{"formula": "anhydrite (CaSO4)", "sg": "Cmcm", "case": "+0.8% uniaxial strain along [100]", "xc": "HSE06+BSE", "exciton binding energy (lowest direct state) [eV]": 1.535, "E_X (lowest bright state) [eV]": 7.266, "index of refraction at 589 nm (excitons included)": 1.707, "experiment": "unstrained CaSO4 (Cmcm): refractive index 1.57 (anhydrous)"}
{"formula": "trigonal ZrTaNb", "sg": "P3m1, no. 156", "xc": "DFT-PBEsol", "single-crystal elastic constant C13 [GPa]": 115.2, "single-crystal elastic constant C33 [GPa]": 212.4, "single-crystal elastic constant C44 [GPa]": 45.87, "direction-averaged Drude plasma frequency [eV]": 5.160, "intraband plasma frequency ω_p (E ∥ ab) [eV]": 4.845, "intraband plasma frequency ω_p (E ∥ c) [eV]": 5.738}